r²SCAN run on Ti4Cu2O [#227], Ag on the Cu site, 1 in every 8 substituted finished: average DOS within approximately ±0.4 eV of the Fermi level = 0.625 states/eV per atom, spin polarization near the Fermi level = -20.63 %, M_tot per cell = 9.066 μ_B, maximum atom-resolved spin moment = 0.453 μ_B
r2SCAN+rVV10 run on Ba2Sr2Cu [#123], neutral Cu-site vacancy, 30-atom supercell finished: average DOS within approximately ±0.4 eV of the Fermi level = 1.111 states/eV per atom
GGA-PBEsol run on IrAgCu6 [P4/mmm], neutral Cu-on-Ag antisite, 32-atom cell finished: average DOS within approximately ±0.4 eV of the Fermi level = 0.627 states/eV per atom
GGA-PBEsol run on TiAgCuAl [P4mm], neutral Al vacancy, 32-atom cell finished: average DOS within approximately ±0.4 eV of the Fermi level = 0.776 states/eV per atom
r2SCAN+rVV10 run on Nb5CrCN5 [#6], Ta on the Nb site (site 2 of 5), 1 in every 10 substituted (remark: not the ground state) finished: average DOS within approximately ±0.4 eV of the Fermi level = 0.370 states/eV per atom, spin polarization near the Fermi level = 6.15 %, M_tot per cell = 6.04 μ_B, maximum atom-resolved spin moment = 2.744 μ_B
r2SCAN-L run on Ti4NiAgAl6 [#44] finished: average DOS within approximately ±0.4 eV of the Fermi level = 0.688 states/eV per atom
GAM run on oP10-FeB4 finished: average DOS within approximately ±0.4 eV of the Fermi level = 0.366 states/eV per atom
HSE run on Ag2PO4 [#139], neutral O-site vacancy, 28-atom supercell finished: average DOS within approximately ±0.4 eV of the Fermi level = 0.228 states/eV per atom